Relaxed structures from a DFT study of Ge on C's site at the 90° Shockley partial in C (Fd-3m)

They can include metastable forms and reference structures, such as a clean host or a free molecule. Learned potentials proposed many of the starting structures, and made any amorphous part.

The defect in the dipole's cell (C575Ge), relaxed in r2SCAN:
576
Lattice="12.3639 -12.4029 0.0097 13.8274 12.4029 -0.0127 0 0 10.0687" pbc="T T T"
C 12.922 -10.57 0.016
C 14.334 -10.039 0.017
C 9.91 -8.523 0.013
C 14.275 -8.496 0.013
C 11.36 -7.993 0.013
C 15.699 -7.965 0.009
C 6.919 -6.462 0.012
C 11.337 -6.441 0.01
C 15.686 -6.439 0.008
C 8.393 -5.927 0.004
C 12.795 -5.927 0.01
C 17.128 -5.935 0.003
C 12.814 -4.382 0.009
C 17.145 -4.413 0.01
C 14.278 -3.874 0.009
C 18.591 -3.928 0.022
C 5.402 -3.849 0.004
C 9.895 -3.844 0.005
C 22.855 -2.42 0.014
C 9.957 -2.29 0.007
C 14.332 -2.328 0.016
C 2.363 -1.815 0.016
C 11.473 -1.791 0.007
C 15.785 -1.831 0.018
C 2.196 -0.248 0.033
C 11.627 -0.245 0.016
C 0.708 0.264 0.017
C 4.98 0.314 0.046
C 13.112 0.262 0.003
C 13.253 1.808 0.005
C 22.373 1.767 0.01
C 4.833 1.887 0.007
C 8.999 1.924 0.018
C 19.257 2.242 0.038
C 14.743 2.318 0.002
C 23.808 2.331 0.006
C 10.431 2.374 0.006
C 19.266 3.822 0.017
C 10.488 3.899 0.005
C 14.816 3.863 0.002
C 7.636 4.429 -0.005
C 11.934 4.395 0.003
C 16.301 4.371 0.003
C 20.756 4.354 0.007
C 7.646 5.925 0.007
C 11.958 5.926 0.003
C 16.319 5.925 0.001
C 9.084 6.431 0.013
C 13.403 6.441 0.001
C 17.789 6.445 0.003
C 9.082 7.945 0.025
C 13.387 7.982 -0.001
C 17.769 8.01 -0.002
C 10.511 8.461 0.002
C 14.824 8.506 -0.001
C 14.761 10.053 -0.001
C 11.874 10.543 -0.001
C 18.624 -2.381 0.076
C 20.082 -1.921 0.12
C 8.775 0.443 0.173
C 20.41 -0.443 0.413
C 7.273 0.453 0.842
C 21.903 -0.442 1.092
C 6.947 1.938 1.139
C 7.661 -3.815 1.234
C 7.673 -2.235 1.203
C 9.26 -1.743 1.249
C 18.097 -0.304 1.238
C 15.286 0.25 1.243
C 8.329 2.468 1.25
C 5.481 4.454 1.231
C 10.75 -10.586 1.271
C 12.174 -10.052 1.274
C 12.106 -8.506 1.271
C 16.424 -8.473 1.262
C 9.146 -8.026 1.271
C 13.542 -7.983 1.27
C 9.127 -6.45 1.266
C 13.522 -6.442 1.268
C 17.842 -6.443 1.255
C 19.287 -5.962 1.267
C 6.179 -5.937 1.27
C 10.6 -5.927 1.268
C 14.968 -5.927 1.266
C 19.292 -4.459 1.276
C 10.615 -4.367 1.267
C 14.988 -4.392 1.266
C 6.17 -4.347 1.26
C 20.724 -3.966 1.312
C 12.098 -3.862 1.268
C 16.44 -3.894 1.266
C 16.495 -2.354 1.268
C 3.132 -2.321 1.275
C 12.161 -2.314 1.27
C 17.955 -1.876 1.297
C 22.127 -1.941 1.263
C 4.591 -1.763 1.283
C 13.645 -1.808 1.268
C 13.789 -0.26 1.258
C 4.436 -0.201 1.343
C 9.515 -0.193 1.311
C 24.744 0.246 1.25
C 2.892 0.291 1.304
C 10.971 0.281 1.282
C 19.903 1.706 1.336
C 11.102 1.83 1.268
C 15.444 1.793 1.256
C 2.712 1.853 1.269
C 21.536 2.223 1.272
C 12.565 2.33 1.264
C 16.973 2.294 1.259
C 4.1 2.4 1.26
C 17.028 3.847 1.262
C 21.492 3.821 1.263
C 12.637 3.872 1.262
C 8.35 3.95 1.26
C 18.527 4.346 1.275
C 9.787 4.422 1.263
C 14.103 4.383 1.26
C 9.804 5.934 1.268
C 14.126 5.927 1.259
C 18.533 5.927 1.264
C 11.241 6.438 1.263
C 15.586 6.445 1.259
C 11.23 7.964 1.263
C 15.568 7.996 1.258
C 12.654 8.492 1.259
C 17.022 8.528 1.258
C 12.602 10.034 1.256
C 14.01 10.567 1.258
C 13.858 12.138 1.256
C 20.725 -2.467 1.351
C 19.554 0.167 1.47
C 7.37 -0.163 2.316
C 22.495 0.201 2.443
C 6.206 2.465 2.435
C 12.925 -10.569 2.532
C 14.336 -10.036 2.534
C 9.905 -8.528 2.528
C 14.276 -8.496 2.528
C 11.358 -7.996 2.528
C 15.699 -7.971 2.524
C 6.918 -6.463 2.528
C 11.336 -6.444 2.526
C 15.685 -6.444 2.523
C 8.39 -5.924 2.521
C 12.795 -5.928 2.525
C 17.123 -5.941 2.517
C 12.815 -4.383 2.524
C 17.136 -4.429 2.522
C 8.394 -4.341 2.512
C 18.576 -3.962 2.525
C 14.279 -3.874 2.522
C 5.433 -3.818 2.524
C 9.888 -3.838 2.526
C 18.594 -2.471 2.533
C 22.832 -2.404 2.527
C 9.938 -2.28 2.53
C 14.342 -2.331 2.52
C 5.391 -2.221 2.515
C 2.356 -1.817 2.529
C 11.461 -1.787 2.531
C 15.808 -1.831 2.516
C 7.02 -1.701 2.451
C 15.94 -0.277 2.501
C 24.041 -0.293 2.483
C 2.191 -0.247 2.539
C 11.617 -0.243 2.546
C 17.401 0.203 2.472
C 0.713 0.264 2.522
C 13.112 0.264 2.529
C 13.254 1.809 2.522
C 17.654 1.753 2.535
C 22.338 1.763 2.503
C 4.808 1.938 2.526
C 8.967 1.871 2.516
C 14.744 2.32 2.517
C 23.797 2.321 2.511
C 10.417 2.351 2.524
C 10.48 3.888 2.521
C 14.817 3.865 2.517
C 6.203 3.961 2.472
C 20.755 4.35 2.526
C 7.634 4.448 2.508
C 11.931 4.388 2.52
C 16.302 4.376 2.518
C 7.641 5.949 2.519
C 11.956 5.922 2.519
C 16.321 5.931 2.517
C 9.084 6.435 2.53
C 13.402 6.439 2.518
C 17.796 6.453 2.52
C 9.081 7.942 2.544
C 13.386 7.98 2.516
C 17.779 8.028 2.515
C 10.504 8.467 2.524
C 14.822 8.505 2.515
C 14.759 10.051 2.514
C 11.858 10.547 2.508
C 19.98 -1.941 2.644
C 8.822 0.313 2.553
C 19.249 2.24 2.582
C 19.261 3.819 2.551
C 5.029 0.442 2.697
C 19.652 -0.452 2.94
C 6.52 0.449 3.375
C 18.143 -0.434 3.603
C 17.922 -1.925 3.736
C 21.95 -0.316 3.737
C 6.85 1.927 3.669
C 10.74 -10.589 3.783
C 12.17 -10.054 3.788
C 12.103 -8.508 3.787
C 16.422 -8.468 3.787
C 9.157 -8.01 3.787
C 13.54 -7.985 3.787
C 9.134 -6.444 3.782
C 13.521 -6.444 3.784
C 17.844 -6.443 3.772
C 19.287 -5.956 3.784
C 6.178 -5.939 3.786
C 10.603 -5.924 3.784
C 14.965 -5.931 3.782
C 6.17 -4.351 3.78
C 10.618 -4.367 3.782
C 14.984 -4.399 3.78
C 19.293 -4.449 3.793
C 20.728 -3.957 3.818
C 12.1 -3.862 3.782
C 16.431 -3.904 3.776
C 7.657 -3.816 3.77
C 16.48 -2.376 3.77
C 20.723 -2.449 3.849
C 3.122 -2.33 3.781
C 12.165 -2.315 3.781
C 7.665 -2.232 3.752
C 22.1 -1.893 3.776
C 4.559 -1.764 3.779
C 13.648 -1.807 3.774
C 9.222 -1.743 3.809
C 13.794 -0.259 3.779
C 4.287 -0.194 3.841
C 24.736 0.246 3.753
C 2.842 0.285 3.807
C 10.922 0.288 3.818
C 15.28 0.252 3.763
C 11.093 1.831 3.788
C 15.437 1.798 3.775
C 2.707 1.857 3.786
C 12.564 2.329 3.781
C 16.956 2.308 3.771
C 21.583 2.294 3.791
C 4.099 2.416 3.786
C 8.293 2.387 3.756
C 21.524 3.85 3.782
C 8.332 3.913 3.764
C 12.636 3.872 3.779
C 17.022 3.854 3.776
C 5.484 4.45 3.75
C 9.778 4.404 3.777
C 14.103 4.382 3.777
C 18.523 4.356 3.791
C 9.798 5.924 3.782
C 14.126 5.926 3.776
C 18.531 5.931 3.781
C 11.239 6.431 3.776
C 15.586 6.443 3.776
C 11.229 7.957 3.775
C 15.566 7.993 3.774
C 12.653 8.491 3.772
C 17.018 8.523 3.773
C 12.601 10.036 3.767
C 14.012 10.567 3.769
C 13.861 12.137 3.76
C 9.368 -0.198 3.858
C 20.128 1.73 3.856
C 20.499 0.181 3.986
C 6.428 -0.181 4.83
C 17.539 0.242 4.94
C 9.909 -8.524 5.047
C 14.275 -8.496 5.046
C 11.36 -7.994 5.046
C 15.699 -7.966 5.042
C 6.919 -6.462 5.046
C 11.337 -6.442 5.044
C 15.686 -6.439 5.04
C 8.393 -5.927 5.038
C 12.795 -5.927 5.043
C 17.128 -5.936 5.032
C 8.399 -4.35 5.028
C 12.814 -4.382 5.041
C 17.144 -4.413 5.035
C 14.278 -3.874 5.037
C 18.589 -3.928 5.045
C 5.402 -3.849 5.038
C 9.895 -3.844 5.04
C 18.62 -2.377 5.002
C 22.847 -2.421 5.024
C 5.343 -2.293 5.028
C 9.957 -2.29 5.042
C 14.333 -2.328 5.026
C 2.362 -1.815 5.05
C 11.473 -1.791 5.04
C 15.786 -1.83 5.009
C 6.796 -1.727 4.963
C 15.978 -0.277 4.992
C 24.091 -0.287 5.012
C 22.643 0.194 4.978
C 0.707 0.263 5.05
C 13.113 0.262 5.036
C 13.253 1.808 5.039
C 17.689 1.768 4.996
C 22.369 1.763 5.04
C 4.833 1.887 5.04
C 14.743 2.319 5.034
C 23.807 2.33 5.039
C 6.207 2.443 4.966
C 10.431 2.375 5.04
C 19.266 3.822 5.048
C 6.199 3.946 4.997
C 10.488 3.899 5.038
C 14.816 3.863 5.036
C 7.636 4.428 5.015
C 11.934 4.395 5.037
C 16.301 4.371 5.036
C 20.755 4.353 5.04
C 7.646 5.923 5.02
C 11.957 5.926 5.036
C 16.318 5.925 5.036
C 9.084 6.43 5.042
C 13.402 6.441 5.035
C 17.789 6.445 5.038
C 13.386 7.982 5.033
C 17.769 8.01 5.033
C 10.509 8.46 5.028
C 14.824 8.506 5.033
C 14.761 10.053 5.032
C 11.869 10.542 5.018
C 12.921 -10.57 5.05
C 14.334 -10.039 5.051
C 20.08 -1.926 5.14
C 2.196 -0.248 5.067
C 11.627 -0.245 5.051
C 4.98 0.314 5.08
C 8.999 1.924 5.051
C 19.256 2.242 5.063
C 9.081 7.943 5.056
C 8.775 0.443 5.207
C 20.408 -0.447 5.436
C 7.273 0.454 5.876
C 17.863 -1.77 6.11
C 21.907 -0.447 6.119
C 7.673 -2.235 6.238
C 18.077 -0.266 6.226
C 6.947 1.939 6.172
C 10.748 -10.588 6.304
C 12.173 -10.053 6.307
C 12.105 -8.507 6.304
C 16.421 -8.479 6.294
C 9.146 -8.027 6.305
C 13.541 -7.986 6.304
C 9.127 -6.451 6.3
C 17.839 -6.457 6.282
C 13.521 -6.443 6.301
C 19.299 -5.997 6.275
C 6.179 -5.938 6.305
C 10.601 -5.927 6.302
C 14.966 -5.931 6.298
C 19.303 -4.515 6.29
C 10.616 -4.367 6.301
C 14.988 -4.393 6.297
C 6.17 -4.348 6.294
C 20.73 -3.974 6.347
C 12.101 -3.862 6.301
C 16.441 -3.897 6.289
C 7.661 -3.815 6.268
C 3.131 -2.322 6.309
C 12.167 -2.314 6.302
C 16.465 -2.336 6.254
C 22.153 -1.945 6.272
C 4.59 -1.763 6.317
C 13.655 -1.807 6.295
C 9.262 -1.742 6.284
C 13.794 -0.261 6.289
C 9.515 -0.193 6.346
C 15.291 0.248 6.271
C 24.741 0.244 6.282
C 2.891 0.29 6.338
C 10.973 0.281 6.317
C 11.102 1.83 6.303
C 15.446 1.791 6.287
C 2.71 1.851 6.303
C 21.535 2.221 6.304
C 12.566 2.33 6.299
C 16.975 2.288 6.287
C 4.098 2.397 6.293
C 8.328 2.469 6.282
C 17.03 3.843 6.294
C 21.492 3.82 6.296
C 12.637 3.872 6.296
C 8.35 3.951 6.29
C 18.528 4.343 6.308
C 5.48 4.446 6.262
C 9.787 4.422 6.296
C 14.103 4.382 6.295
C 9.803 5.933 6.3
C 14.126 5.926 6.294
C 18.533 5.926 6.299
C 11.24 6.439 6.295
C 15.587 6.444 6.294
C 11.229 7.965 6.294
C 15.567 7.996 6.292
C 12.653 8.492 6.291
C 17.022 8.528 6.293
C 12.599 10.033 6.284
C 14.007 10.566 6.288
C 13.855 12.136 6.288
C 20.766 -2.463 6.368
C 4.436 -0.202 6.378
C 19.902 1.708 6.364
C 19.554 0.176 6.487
C 7.37 -0.162 7.351
C 8.395 -4.341 7.546
Ge 18.584 -2.473 7.545
C 5.391 -2.221 7.549
C 7.02 -1.701 7.485
C 15.941 -0.275 7.537
C 24.042 -0.294 7.517
C 17.401 0.203 7.511
C 22.5 0.197 7.48
C 22.338 1.761 7.537
C 23.797 2.32 7.545
C 6.205 2.464 7.469
C 6.202 3.958 7.506
C 7.636 4.442 7.543
C 17.779 8.027 7.549
C 14.821 8.504 7.549
C 14.757 10.05 7.547
C 11.863 10.545 7.542
C 12.923 -10.572 7.566
C 14.333 -10.04 7.569
C 9.905 -8.528 7.562
C 14.271 -8.503 7.563
C 11.358 -7.997 7.562
C 15.691 -7.983 7.559
C 6.918 -6.464 7.562
C 15.673 -6.466 7.557
C 11.337 -6.443 7.56
C 17.097 -5.978 7.551
C 8.391 -5.924 7.556
C 12.796 -5.928 7.56
C 17.116 -4.485 7.556
C 12.818 -4.382 7.559
C 18.578 -4.199 7.558
C 14.284 -3.874 7.557
C 5.433 -3.819 7.558
C 9.89 -3.838 7.56
C 22.844 -2.407 7.562
C 9.941 -2.28 7.564
C 14.349 -2.329 7.554
C 2.354 -1.818 7.563
C 11.467 -1.787 7.566
C 15.812 -1.823 7.55
C 2.189 -0.248 7.572
C 11.621 -0.244 7.58
C 0.711 0.262 7.556
C 8.823 0.314 7.587
C 13.117 0.262 7.564
C 17.656 1.749 7.571
C 13.257 1.807 7.557
C 4.807 1.937 7.56
C 8.967 1.873 7.551
C 19.25 2.239 7.616
C 14.748 2.316 7.551
C 10.417 2.351 7.558
C 19.262 3.818 7.586
C 10.479 3.889 7.555
C 14.818 3.862 7.552
C 20.755 4.349 7.56
C 11.931 4.388 7.554
C 16.304 4.37 7.552
C 7.646 5.936 7.554
C 11.955 5.922 7.554
C 16.322 5.929 7.551
C 9.086 6.431 7.565
C 13.401 6.439 7.552
C 17.796 6.452 7.554
C 9.086 7.94 7.579
C 13.385 7.98 7.55
C 10.508 8.466 7.559
C 20.205 -1.838 7.687
C 5.029 0.441 7.732
C 19.713 -0.428 7.961
C 6.52 0.449 8.41
C 18.116 -0.406 8.695
C 6.849 1.927 8.705
C 10.74 -10.59 8.818
C 12.169 -10.055 8.823
C 12.103 -8.509 8.822
C 16.42 -8.473 8.823
C 9.158 -8.008 8.822
C 13.539 -7.987 8.821
C 17.841 -6.455 8.813
C 9.135 -6.443 8.816
C 13.519 -6.445 8.82
C 19.299 -5.986 8.843
C 6.178 -5.939 8.82
C 10.604 -5.923 8.818
C 14.963 -5.935 8.818
C 19.304 -4.498 8.846
C 6.17 -4.351 8.814
C 10.619 -4.367 8.817
C 14.985 -4.4 8.818
C 12.103 -3.861 8.817
C 16.432 -3.909 8.822
C 7.657 -3.816 8.804
C 3.121 -2.331 8.815
C 12.171 -2.315 8.818
C 7.665 -2.232 8.786
C 22.141 -1.896 8.844
C 4.558 -1.764 8.813
C 13.657 -1.807 8.816
C 9.223 -1.743 8.843
C 13.798 -0.26 8.817
C 21.966 -0.31 8.787
C 15.284 0.249 8.805
C 24.737 0.245 8.789
C 2.841 0.284 8.841
C 11.093 1.83 8.822
C 15.44 1.794 8.814
C 2.706 1.854 8.821
C 12.565 2.328 8.815
C 16.959 2.298 8.814
C 21.586 2.298 8.828
C 4.098 2.413 8.821
C 8.293 2.388 8.793
C 17.024 3.849 8.814
C 8.332 3.914 8.803
C 12.637 3.871 8.813
C 21.526 3.852 8.817
C 5.483 4.443 8.788
C 9.778 4.404 8.813
C 14.103 4.381 8.811
C 18.523 4.353 8.826
C 9.797 5.923 8.819
C 14.126 5.925 8.81
C 18.531 5.929 8.816
C 11.239 6.432 8.813
C 15.586 6.442 8.81
C 11.23 7.958 8.812
C 15.566 7.993 8.808
C 12.654 8.491 8.809
C 17.017 8.523 8.807
C 12.601 10.035 8.806
C 14.011 10.567 8.805
C 13.861 12.136 8.796
C 20.736 -3.958 8.853
C 16.452 -2.364 8.852
C 20.776 -2.436 8.908
C 4.287 -0.195 8.875
C 9.369 -0.197 8.891
C 10.923 0.287 8.851
C 20.131 1.738 8.899
C 17.838 -1.84 8.991
C 20.513 0.204 9.033
C 6.428 -0.181 9.865
C 6.796 -1.727 9.997
C 15.976 -0.279 10.047
C 17.54 0.233 10.015
C 22.651 0.197 10.022
C 6.207 2.444 10.003
C 6.199 3.947 10.037
C 8.4 -4.35 10.062
C 5.343 -2.293 10.062
C 24.095 -0.286 10.054
C 17.69 1.763 10.057
